First-principles data

formula, symmetry, system, functional, remark, result
tetragonal AgSr2, "I4/mmm, tetragonal", in the unit cell of Ba2Ag, BLYP, doubtful: it relaxed to a cell whose proportions differ from the given one's by over 8%, calculated band-gap energy 0.00 eV
TiZnAl, P-6m2, -, optPBE-vdW, -, D(E) averaged from about 0.2 eV below to about 0.2 eV above EF 0.491 states/eV per atom; average vF 3.322 10⁵ m/s; intraband plasma frequency ωp (isotropic average) 3.141 eV; ωp (basal plane) 1.985 eV; c-axis Drude plasma frequency 4.661 eV; direction-averaged ρλ 18.89 10⁻¹⁶ Ω m²
monoclinic NbTa4W, "C2/m, monoclinic", -, MS0, -, volume per atom 17.2 Å3/atom
tetragonal Br2CsRb, "P4/mmm, tetragonal", -, SCAN+rVV10, -, calculated minimum direct band gap 5.123 eV
trigonal CdCl6CsSc, "P312, trigonal", -, PBEsol, doubtful, average electron effective mass 1.53 m0
orthorhombic Ba3GeO2S3, "Cmm2, orthorhombic", -, HSE06, doubtful: it includes the strain energy of another functional's geometry, formation energy from the elements -2.03 eV atom⁻¹
tetragonal LaOs2Si2, "I4/mmm, tetragonal", -, LDA, -, calculated band-gap energy 0.00 eV
rhombohedral CaCl2Hg, "R-3m, rhombohedral", -, PBEsol, -, lowest zone-centre optic mode frequency (negative when imaginary) 14.03 cm⁻¹; mean electronic dielectric constant ε∞ 3.336; long-wavelength refractive index n∞ averaged over polarisation directions 1.827; refractive index difference ne − no -0.144